Simulation summary

crystal  symmetry  case  theory  result
CdCu₂GeTe₄  I4̄  -3% biaxial strain in the (001) plane  hybrid DFT (HSE06)  calculated lowest direct band-gap energy E_dir 0.486 eV
InCu₂Y₂  P4/mbm  +1.6% uniaxial strain along [110]  SG4  mean density of states in a window of roughly ±0.2 eV centred on E_F 0.776 states/eV per atom; elastic strain energy 1.268 meV per atom; uniaxial stress σ (positive in tension) 1.300 GPa
Zn₃PbS₂Se₂  Cmm2  -  hybrid DFT (HSE06)  electron effective mass m* 0.27 m_e
ScYCO  P6₃mc  -  HSE06+BSE  median optical transition energy E_med 4.534 eV